When Cu9NiPt2 in P4/mmm is calculated with EAM (force field), the volume is 11.7 Å³ per atom. We ran PBE on Al2RhRu in P2/m and found that its volume is 13.5 Å³ per atom. When CdTe2Zn in P-4m2 (+0.8% uniaxial deformation along [001]) is calculated with PET-MAD-S 1.6 (machine-learned potential), the volume is 31.8 Å³ per atom. We ran MACE-MPA-0 (machine-learned potential) on Ba3FeN3 in P63/m and found that its volume is 23.2 Å³ per atom.